{"formula": "monoclinic HfO2", "case": "C_O-Si_Hf associate, 4-coordinate O site, mean O–Hf bond length 2.20 Å, spin-only moments 1 μB (charge -1) and 0 μB (charge -2)", "xc": "hybrid DFT (HSE06)", "remark": "one charge is never the lowest (negative U)", "(−/2−) level relative to the valence band maximum [eV]": 3.37, "(−/2−) level's depth below the conduction band minimum [eV]": 2.35}
{"formula": "Al8SbAs7", "sg": "F-43m", "case": "Be_Al, ordered alloy, 16e site, 3 As + 1 Sb neighbours at a mean 2.49 Å", "xc": "DD-RSH-CAM", "remark": "may be too deep; this method missed its lab check", "acceptor ionization energy (0/−) [eV]": 0.34, "(0/−) level's depth below the conduction band minimum [eV]": 1.45}
{"formula": "tetragonal TiSrO3", "sg": "I4/mcm", "case": "Pt_Ti, net magnetization 1 μB (q = +1), 0 μB (q = 0)", "xc": "HISS", "remark": "depends on the cell's size; the host itself traps this carrier about as well; may include a distortion of the host itself; this method missed its lab check", "(+/0) level relative to the valence band maximum [eV]": 0.81, "donor ionization energy (+/0) [eV]": 3.25}
{"formula": "galena (PbS)", "sg": "Fm-3m", "case": "Li_Pb", "xc": "HSE06 + a hydrogenic model with r2SCAN's band mass", "remark": "spin-orbit coupling matters here, and is left out; this method missed its lab check", "acceptor ionization energy (0/−) [eV]": 0.00, "(0/−) level's depth below the conduction band minimum [eV]": 0.80}
{"formula": "beta-Ga2O3", "case": "Be_Ga-Hf_Ga associate, ground-state configuration in each charge state", "xc": "DD-r2SCAN", "remark": "its two charges lie on unlike sites or axes; not checked against measurements", "(+/0) level relative to the valence band maximum [eV]": 1.52, "dε(+1/0)/dP, referenced to the VBM [meV/GPa]": -15, "pressure derivative of the (+1/0) level depth below the conduction-band minimum [meV/GPa]": 60}
{"formula": "β-Si3N4", "case": "Al_Si-Al_Si associate, ground-state configuration in each charge state", "xc": "hybrid DFT (HSE06)", "remark": "the pair may not be bound; its two charges lie on unlike sites or axes; not checked against measurements", "(−/2−) level relative to the valence band maximum [eV]": 1.59, "dε(-1/-2)/dP, referenced to the VBM [meV/GPa]": 0, "pressure derivative of the (-1/-2) level depth below the conduction-band minimum [meV/GPa]": 13}
{"formula": "diamond-cubic Ge", "sg": "Fd-3m", "case": "N on Ge's site next to a vacancy of Ge, in its lowest form at each charge", "xc": "DD-r2SCAN", "remark": "the spin is unsure", "(−/2−) level relative to the valence band maximum [eV]": 0.41, "dε(-1/-2)/dP, referenced to the VBM [meV/GPa]": -3, "pressure derivative of the (-1/-2) level depth below the conduction-band minimum [meV/GPa]": 52}
{"formula": "m-ZrO2", "case": "Ge_Zr-Si_Zr associate, ground-state configuration in each charge state", "xc": "hybrid DFT (HSE06)", "remark": "its two charges lie on unlike sites or axes; not checked against measurements", "(0/2−) level relative to the valence band maximum [eV]": 3.76, "dε(0/-2)/dP, referenced to the VBM [meV/GPa]": 51, "pressure derivative of the (0/-2) level depth below the conduction-band minimum [meV/GPa]": -54}